When NaAgC2 (space group P4/mmm) is calculated with hybrid DFT (HSE06), the cell parameter a is 3.783 Å, the c lattice constant is 5.327 Å, the volumetric mass density is 3.374 g cm⁻³, the mean nearest-neighbor separation is 1.816 Å and the Ag–neighbour distance averaged over the 2 closest atoms is 2.046 Å.
When a neutral vacancy on the tellurium sublattice in HfTe2 (space group P-3m1) (biaxially strained by -2.4% in the (0001) plane, cell of 27 atoms) is calculated with optB88-vdW (remark: doubtful), the DOS within ~0.4 eV of EF is 0.432 states/eV per atom.